PET-OMAD-S (machine-learned potential) predicts that CGe3 (P-4m2) has a formation energy per atom of 0.45 eV per atom.
PBEsol gives InMn3O6 (R3) (remark: not the ground state) a formation energy per atom of -1.62 eV per atom.
PBE predicts that Ge2SeTe (R-3m) has a formation energy per atom of -0.17 eV per atom.
LDA predicts that AgLi (P4/mmm) has a formation energy per atom of -0.22 eV per atom.
PBEsol gives GaHg3N (Pm-3m) a formation energy per atom of 0.77 eV per atom.
SevenNet-l3i5 (machine-learned potential) gives TiTaNbC3 (P-3m1) (P-3m1 order with 33% unlike pairs) a formation energy per atom of -0.71 eV per atom.
r2SCAN predicts that CGeSn2 (P-4m2) has a formation energy per atom of 0.62 eV per atom.
PBEsol predicts that Fe3Co3Zn2C2 (P4mm) has a formation energy per atom of -0.05 eV per atom.